First-principles data

Within DFT-LDA, ScCu2GaO4 (space group P-3m1) is found to have a calculated smallest direct gap of 1.528 eV.
CsLiZnSe₂ (space group No. 119) was studied in HSE, where its calculated smallest direct gap equals 2.994 eV.